Computed values

Formula	Space group	Case	Functional	Remark	Result	lab value
TiGeS3Se	P3m1	on the lattice of SnGeS3Se	LDA	-	electronic density of states near the Fermi level (within about 0.2 eV) 0.148 states/eV per atom	-
Hf2Ti2CN	Pm	-	PBE	-	electronic density of states near the Fermi level (within about 0.2 eV) 0.561 states/eV per atom	-
cubic SrNbO3	-	-1.5% [110] uniaxial strain	PBEsol	doubtful	electronic density of states near the Fermi level (within about 0.2 eV) 0.245 states/eV per atom	-
BaO2	Fm-3m, no. 225	-	LDA	-	electronic density of states near the Fermi level (within about 0.2 eV) 2.958 states/eV per atom; average Fermi velocity 1.214 10⁵ m/s	-
MoAs	P6_3/mmc, no. 194	-	LDA	-	electronic density of states near the Fermi level (within about 0.2 eV) 0.509 states/eV per atom	-
Mn3Fe3Sn2	P-6m2	-	LDA	-	electronic density of states near the Fermi level (within about 0.2 eV) 0.995 states/eV per atom; near-EF spin polarization -17.49 %; max. atomic spin moment ms 2.469 μB	-
CoCuAl2	P4/mmm, no. 123	-	PBE	-	electronic density of states near the Fermi level (within about 0.2 eV) 0.408 states/eV per atom; average Fermi velocity 5.254 10⁵ m/s; near-EF spin polarization 2.05 %; max. atomic spin moment ms 0.483 μB	-
TaTiN2	Imm2, no. 44	(010) in-plane biaxial strain of +3%	PBEsol	-	electronic density of states near the Fermi level (within about 0.2 eV) 0.722 states/eV per atom; average Fermi velocity 2.343 10⁵ m/s; strain energy per atom 39.39 meV per atom; mean in-plane normal stress in the tension-positive convention 19.57 GPa	-
NiAs-type CrSb	P6_3/mmc, no. 194	external pressure of 15 GPa	PBEsol	-	electronic density of states near the Fermi level (within about 0.2 eV) 0.589 states/eV per atom; near-EF spin polarization 19.75 %; max. atomic spin moment ms 2.171 μB	CrSb (B8_1 (NiAs type), P63/mmc) at ambient pressure: ordered moment 2.7 μB (for Cr, given as 2S, below Neel point, neutron diffraction)
TiNbSi4	Amm2, no. 38	-	PBE	-	electronic density of states near the Fermi level (within about 0.2 eV) 0.428 states/eV per atom	-
LaAuSb2	P4/nmm, no. 129	-	LDA	-	electronic density of states near the Fermi level (within about 0.2 eV) 0.307 states/eV per atom	-
Ti2V2Si3Ge	Pmm2	+3% uniaxial strain along [001], other dimensions held	PBE	-	electronic density of states near the Fermi level (within about 0.2 eV) 0.689 states/eV per atom	-